Simulation summary

Compound	Case	Functional	Remark	Log10 of the uptake rate on H-terminated Si over that on SiO2 (150 °C)	Log10 of the uptake rate on H-terminated Si over that on SiO2 (250 °C)	Log10 of the uptake rate on H-terminated Si over that on SiO2 (350 °C)
H-passivated Si(100)-2×1 surface (one H per dimer atom) relative to amorphous SiO₂ with 4.1 OH groups per nm²	initial uptake of tetrakis(dimethylamido)molybdenum with no inhibitor, p_precursor = 10 Pa	transition-state theory on HSE06-D3(BJ)//r²SCAN+rVV10 (no better than guessing on published processes)	r2SCAN+rVV10 missed its lab check on sticking probabilities; first steps on ideal surfaces, not a film's selectivity; one patch of a glass that a learned potential made; the slab has a lower form; this approach missed its lab check on selectivity; uptake on H-terminated Si may be too high; uptake on SiO2 may be too high	-3.9	-4.1	-4.2